## the gas-phase reaction Al(OiPr)3 + H2O → Al(OH)(OiPr)2 + iPrOH
transition-state theory on CCSD(T)//PBE0-D3(BJ) results
remark: not checked against measurements; the saddle lies below the separated products; the reactants first form a complex; the barrier from the reactants' complex may be much higher
common logarithm of the pseudo-unimolecular rate constant in s⁻¹ at 400 °C with the co-reactant at 100 Pa: 6.8

## gaseous OsS2, name: osmium disulfide
binary-encounter-Bethe (BEB) theory on Hartree-Fock orbitals with an ωB97M-V threshold results
remark: not checked against measurements; its ionization threshold is unsure; Hartree-Fock's electronic state may differ from DFT's
total electron impact ionisation cross-section at 70 eV: 12.1 Å²
total electron impact ionisation cross-section at 100 eV: 11.5 Å²
total electron impact ionisation cross-section at 200 eV: 8.81 Å²
total electron impact ionisation cross-section at 500 eV: 5.06 Å²
total electron impact ionisation cross-section at 1000 eV: 3.04 Å²

## ligand-exchange equilibrium [Bi(H2O)8]³⁺ + C2H4NO2⁻ ⇄ [Bi(C2H5NO2)(OH)(H2O)3]²⁺ + 4 H2O in aqueous medium, ligand, in any protonation state: glycinate
r²SCAN-D4/SMD//B3LYP-D4 with 12 explicit outer waters results
remark: the same calculation in ωB97M-V/SMD missed its lab check; the method's mean absolute error on like measurements is 1.9 log units
binding constant expressed as log10 K at 25 °C: 9.4

## an isolated pair of neutral Ni and Nb atoms, lowest electronic state found, relative to the separate atoms
scalar-relativistic LDA results
remark: not checked against measurements
interatomic potential energy U(r) at r = 2 Å: -4.400 eV

## isolated neutral As–Xe atom pair, pair energy minus the sum of the isolated-atom energies, lowest state found
scalar-relativistic r²SCAN results
remark: not checked against measurements
interatomic potential energy U(r) at r = 1.3 Å: 68.25 eV
interatomic potential energy U(r) at r = 1.4 Å: 47.42 eV
interatomic potential energy U(r) at r = 1.5 Å: 32.92 eV
interatomic potential energy U(r) at r = 1.6 Å: 22.81 eV
interatomic potential energy U(r) at r = 1.8 Å: 10.96 eV
interatomic potential energy U(r) at r = 2 Å: 5.393 eV

## gas-phase reaction [Ga(vinyl)3]2 → 2 Ga(vinyl)3
PBE0-D3(BJ) results
remark: not checked against measurements; the dimer is a loose pair
dissociation enthalpy at 298 K: 64.8 kJ/mol
ΔS_rxn at 298 K and 1 bar: 180 J/(mol K)

## aqueous conversion of [Ta(C6H6O7)(OH)3(H2O)] (distorted octahedral, singlet, ligand bound by 1 alcohol O and 1 carboxyl O, protonated at carboxyl O ×2) to [Ta(C6H5O7)(OH)2(H2O)] (octahedral, singlet, ligand bound by 1 alcohol O and 2 carboxyl O, protonated at carboxyl O), balanced by liquid water; ligand, in any protonation state: citrate
ωB97M-V/SMD//B3LYP-D4 with no outer waters results
remark: not checked against measurements
standard Gibbs free energy change at 25 °C: 15.1 kJ/mol

## pre-reaction complex of the gas-phase protolysis NbF5 + N2H4 → Nb(NH2NH)F4 + HF, singlet state
ωB97X-D3(BJ) results
entropy with respect to the infinitely separated reactants (298 K, 1 bar): -153.6 J/(mol K)
q_Hirshfeld (first reactant fragment): -0.25 e

## gaseous ZnEt(iBu), name: ethyl(isobutyl)zinc
ωB97M-V//ωB97X-D3(BJ) results
IE_v: 8.60 eV

## TiO2(101) (anatase, clean surface), ordered monolayer of the alcohol C4H10O (R-OH → RO* + H*, R = butyl, H* on a surface anion), 5.17 molecules/nm², 2 per cell
BEEF-vdW on rev-vdW-DF2 geometries results
remark: this kind of calculation missed its lab check; such changes were mostly too negative; protons moved, so the layer isn't quite the equation's product
coating-induced work function change Δφ from the vacuum level shift under flat-band conditions: -2.09 eV

## 4H-CSi (P6_3mc), Fe dopant on a Si site, 4H structure, defect on Si_h with net charge -1 and 5 unpaired electrons, carrier scattering not included, mean over crystal directions
r²SCAN + T-matrix and Boltzmann transport results
remark: this method missed its lab check on dopants that give free carriers; the defect's scattering is probably a little low; leaves out scattering by the defect's spin or reorientation
defect concentration nd that lowers κL by 10% at 300 K: 5.9e+18 per cm³
defect concentration nd that lowers κL by 50% at 300 K: 1.3e+20 per cm³

## Ni4ZnZr (F-43m), cell and coordinates from the r²SCAN meta-GGA
LAK results
mean Fermi velocity vF: 2.97 ×10⁵ m/s